First-principles data

* Tl5BiO4 (space group P2/m, #10): HSE06 calculated minimum direct energy gap 0.32 eV
* LuMnC2 (space group Pnma, #62): r²SCAN G-modulus 97.2 GPa, Young's modulus 244 GPa
* Tb2CdTl3 (space group Cmmm, #65): PBEsol volume 25.1 Å³/atom
* AlO(OH) (space group R3m, #160): r²SCAN potential well depth ΔE of the polar state 11.6 meV per atom, energy barrier for polarization reversal 11.6 meV per atom